formula	space group	functional	remark	ΔHf [eV atom⁻¹]
orthorhombic ordered In1.5Al0.5NP	Amm2	PBEsol+D3	-	-0.23
tetragonal AgLa2Ni	P4/mmm	rSCAN	-	-0.23
trigonal C3Hf2Mo	P-3m1	DFT-HSE06	doubtful: it includes the strain energy of another functional's geometry	-0.68
tetragonal CaNO2Ta	P4mm	WC	-	-2.38
trigonal Ag2PdY3	P-3m1	DFT (LDA)	-	-0.53
PbAl2Si2O8	P-3	r2SCAN+rVV10	-	-2.92
Pt4AlGe3	Pm	DFT-r2SCAN	-	-0.63
cubic Pt3Rh	Pm-3m	SevenNet-l3i5 (machine-learned potential)	-	-0.03
orthorhombic MgPb3SeTe3	Amm2	r2SCAN+SOC	-	-0.58
cubic IrNbPb	F-43m	DFT-PBEsol	-	-0.14
SrBa2PbTeSe3	Pm	PET-OMAD-S (machine-learned potential)	-	-1.57
trigonal LaMn2O6	P-31m	DFT-r2SCAN	-	-2.42
HfZrCo2Zn	Imm2	OFR2	-	-0.36
tetragonal GaNiTi	I4mm	optPBE-vdW	-	-0.41
tetragonal Al2Co2GaIr	I4/mmm	DFT (LDA)	doubtful: it includes the strain energy of another functional's geometry	-0.63
monoclinic ordered In0.25Ga0.75P0.75Sb0.25	Pm	MACE-MPA-0 (machine-learned potential)	-	-0.25
LaRhIn2	Cmcm	DFT (LDA)	doubtful: it includes the strain energy of another functional's geometry	-0.69
orthorhombic AlSb2Zr	Amm2	DFT (LDA)	doubtful: it includes the strain energy of another functional's geometry	-0.49
hexagonal GaHf2P	P63/mmc	AM05	-	-0.87
tetragonal ordered ZnS0.5Se0.25Te0.25	P-4m2	r2SCAN+D3(BJ)-ATM	-	-0.82
rhombohedral AlGaSb5Y3	R3m	DFT-PBEsol	-	-0.30
Zr2TaB6	P6/mmm	DFT (LDA)	doubtful: it includes the strain energy of another functional's geometry	-0.97
tetragonal AlCd4Zn2	I4/mmm	optB86b-vdW	-	0.15
AuAlS2	P3m1	DFT-HSE06	-	-0.66